[r2SCAN+D3(BJ)] Sc4S in R-3m, at 2 GPa: volume per atom = 21.7 Å³/atom
[WC] AlGa5As4Sb2 in #156: computed energy gap = 0.00 eV
[PET-OMat-S (machine-learned potential)] PdAu2Zn in P4mm: bulk elastic modulus = 131 GPa
[r²SCAN] RhCo2Y2Si in #12 (remark: without LO-TO splitting): top zone-centre optical mode = 327 cm-1
[r²SCAN] Ti4NbCo in P4/mmm, +4.5% shear strain between [001] and [100]: average distance from each atom to its closest neighbor = 2.687 Å, minimum first-shell distance around Nb = 2.871 Å, largest Nb–ligand distance in the first coordination shell = 3.039 Å
[DFT-LDA] Hf3Si3N8 in #166: computed energy gap = 1.21 eV
[HSE] Pt3Mo in #59: computed energy gap = 0.00 eV
[r2SCAN+SOC] ordered Mo0.5W0.5Si2 in #65: ΔEf = -0.38 eV per atom
[GGA-PBEsol] HfZrTiTe6 in P3m1: DOS near EF (about ±0.2 eV) = 0.405 states/eV per atom
[PBEsol+U] In2Mg6La in #123, fixed SrMg6In2 cell: DOS near EF (about ±0.2 eV) = 0.457 states/eV per atom
[HSE] GaNi2Sb in #187 (remark: without LO-TO splitting): top zone-centre optical mode = 295 cm-1
[HSE] Mg2TiO4 (magnesium orthotitanate) in #164: computed energy gap = 6.05 eV